Q: What does r2SCAN+rVV10//rev-vdW-DF2 give for Rh(111) with adsorbed CHCHCCHCHCHC (remark: the same calculation in rev-vdW-DF2 missed its lab check; the slab's lower magnetic state isn't used)?
A: The formation energy w.r.t. CH₄(g) + H₂(g) is 6.79 eV.

Task: estimate the rev-vdW-DF2 result for CH₂CHC/NiSi(010) (Ni/Si-terminated, axis convention b < a < c) (remark: this method missed its lab check).
Answer: formation energy w.r.t. CH₄(g) + H₂(g) 2.44 eV

Task: estimate the DD-PBE0 result for an interstitial N2 molecule in amorphous In-Ga-Zn oxide (In:Ga:Zn = 1:2:1) (at a site beside a void where it rests at charge 0 as an N2 molecule, with N bonded to no metal, and N bonded to Zn at 2.46 Å, Fermi level at the conduction band minimum, against N2 gas) (remark: a learned potential made the glass; not checked against measurements; without dispersion; one site in one model).
Answer: formation energy at charge 0 0.82 eV

Q: What does r2SCAN give for an interstitially incorporated N₂ molecule in amorphous gallium-zinc oxide (Ga:Zn molar ratio of 1:2) (at a site beside a void where it rests at charge 0 as an N2 molecule, with N bonded to no metal, and N bonded to no metal, Fermi level at the conduction band minimum, against N2 gas) (remark: a learned potential made the glass; not checked against measurements; without dispersion; one site in one model)?
A: The formation energy at charge 0 is 0.18 eV.

Q: What does optB88-vdW//rev-vdW-DF2 give for Ir(111) with adsorbed CH₃CH₂C (remark: the same calculation in rev-vdW-DF2 missed its lab check)?
A: The formation energy w.r.t. CH₄(g) + H₂(g) is 1.22 eV.

Q: What does HSE06 (relaxed in HSE06) give for a-InGaZnO (In:Ga:Zn = 1:3:6) with one O atom replaced by F (at an O site originally bonded to Ga at 1.79 Å, Zn at 1.90 Å, Zn at 2.00 Å, Fermi level at the conduction band minimum, against ½F2 and ½O2) (remark: a learned potential made the glass; not checked against measurements; one site in one model)?
A: The formation energy at charge -1 is 0.51 eV.

Q: What does r2SCAN+rVV10//rev-vdW-DF2 give for N(CH₃)₂* on Hf/N-terminated HfN(100) (remark: the same calculation in rev-vdW-DF2 missed its lab check; the program warned about an electronic state)?
A: The formation energy relative to CH₄(g), NH₃(g) and H₂(g) is 0.60 eV.

Task: estimate the r2SCAN result for a-InGaZnO (In:Ga:Zn = 5:1:6) with one O atom replaced by Cl (at an O site originally bonded to Zn at 1.90 Å, Zn at 1.93 Å, In at 2.09 Å, Fermi level at the conduction band minimum, against ½Cl2 and ½O2) (remark: a learned potential made the glass; not checked against measurements; one site in one model; the ion has left its site, so it's more like an interstitial near a neutral vacancy; in a larger cell the conduction band may take its electrons; includes a lasting rearrangement of the glass).
Answer: formation energy at charge -1 3.40 eV

Task: estimate the rev-vdW-DF2 result for Ir(CH₂CHCH₂)/IrSi(011), Si-terminated, axes b < a < c (remark: this method missed its lab check).
Answer: ΔE_f (vs. Ir(s), CH₄(g), H₂(g)) 2.35 eV

Task: estimate the r2SCAN+rVV10//rev-vdW-DF2 result for SiN(CH3)2 adsorbed on Mo/Si-terminated tetragonal MoSi2(110) (remark: the same calculation in rev-vdW-DF2 missed its lab check).
Answer: energy of formation from CH₄(g), NH₃(g), SiH₄(g) and H₂(g) 0.80 eV

Task: estimate the HSE06 result for fluorine substituting for oxygen in amorphous gallium zinc oxide with Ga:Zn = 1:5 (mean over sites, Fermi level at the conduction band minimum, against ½F2 and ½O2) (remark: a learned potential made the glass; not checked against measurements).
Answer: formation energy at charge +1 -0.51 eV

Task: estimate the rev-vdW-DF2 result for CCCHCHCC* on Al/Ir-terminated IrAl(110) (remark: this method missed its lab check).
Answer: formation energy w.r.t. CH₄(g) + H₂(g) 8.43 eV

Task: estimate the rev-vdW-DF2 result for CH₃N(CH)CH* on Al/Rh-terminated RhAl(110) (remark: this method missed its lab check).
Answer: formation energy relative to CH₄(g), NH₃(g) and H₂(g) 3.85 eV

Task: estimate the RPBE//rev-vdW-DF2 result for W(110) with adsorbed Si(CH₃)₂(OH) (remark: the same calculation in rev-vdW-DF2 missed its lab check).
Answer: energy of formation from CH₄(g), SiH₄(g), H₂O(g) and H₂(g) -0.65 eV

Q: What does optB88-vdW//rev-vdW-DF2 give for the MoO(H₂O)(NH₂) adsorbate on the mixed molybdenum/nitrogen termination of beta-Mo₂N(001) (remark: the same calculation in rev-vdW-DF2 missed its lab check)?
A: The energy of formation from Mo(s), NH₃(g), H₂O(g) and H₂(g) is -2.78 eV.

Task: estimate the r2SCAN+rVV10//rev-vdW-DF2 result for the cyclo[C(CH₂CH₃)CH₂CH₂CHCH] surface species on cobalt (0001) (remark: the same calculation in rev-vdW-DF2 missed its lab check).
Answer: formation energy w.r.t. CH₄(g) + H₂(g) 5.88 eV

Task: estimate the rev-vdW-DF2 result for Al(CH₃)₃F on Al-terminated Al₃Ti(110) (remark: this method missed its lab check).
Answer: energy of formation from Al(s), CH₄(g), HF(g) and H₂(g) -0.51 eV

Q: What does HSE06 give for an O vacancy near the interface of Al2O3 on GaN(0001) (3.1 Å into the amorphous Al2O3 from interface 1, the Ga face, (0001), of GaN against Al2O3, at a site bonded to 3 Al, Fermi level at the VBM of GaN, against O2 molecules) (remark: one site in one model; not checked against measurements)?
A: The formation energy of the defect with charge q = +1 is 3.67 eV and the formation energy of the defect with charge q = 0 is 6.13 eV.

Task: estimate the RPBE//rev-vdW-DF2 result for CH₃C(CH)CH₂* on Al/Sc-terminated Al₃Sc(111) (remark: the same calculation in rev-vdW-DF2 missed its lab check).
Answer: formation energy w.r.t. CH₄(g) + H₂(g) 4.39 eV

Q: What does r2SCAN+rVV10//rev-vdW-DF2 give for Ti(NH)Cl₄* on N/Ti-terminated TiN(100) (remark: the same calculation in rev-vdW-DF2 missed its lab check)?
A: The energy of formation from Ti(s), HCl(g), NH₃(g) and H₂(g) is -9.24 eV.

Task: estimate the r2SCAN result for the N₂ interstitial in amorphous InGaZnO₄ with a low mass density of 5.24 g cm⁻³ (at a site beside a void where it rests at charge 0 as an N2 molecule, with N bonded to no metal, and N bonded to no metal, Fermi level at the conduction band minimum, against N2 gas) (remark: a learned potential made the glass; not checked against measurements; without dispersion; one site in one model).
Answer: formation energy at charge 0 -0.16 eV

Task: estimate the r2SCAN result for interstitial oxygen in amorphous indium zinc oxide (In:Zn = 1:2) (at a site where it rests at charge 0 as a peroxide ion, with O bonded to Zn at 1.95 Å, Zn at 2.30 Å, In at 2.31 Å, and O bonded to Zn at 1.93 Å, Zn at 2.11 Å, Zn at 2.41 Å, Fermi level at the conduction band minimum, against ½O2) (remark: a learned potential made the glass; not checked against measurements, and a related check on crystals missed; one site in one model).
Answer: formation energy at charge 0 0.31 eV and formation energy at charge -2 -0.49 eV

Q: What does PBEsol on r2SCAN geometries give for a neutral C vacancy in HfC (Fm-3m) (rich limits set by the pure elements or spontaneous vacancies, ignoring other compounds) (remark: not checked against measurements)?
A: The Hf-rich formation energy is 0.00 eV and the C-rich formation energy is 1.22 eV.

Q: What does r2SCAN+rVV10//rev-vdW-DF2 give for cyclic CH₂CH₂CH₂CH₂CH adsorbed on Si-terminated NbSi₂(10-12) (remark: the same calculation in rev-vdW-DF2 missed its lab check)?
A: The formation energy w.r.t. CH₄(g) + H₂(g) is 3.47 eV.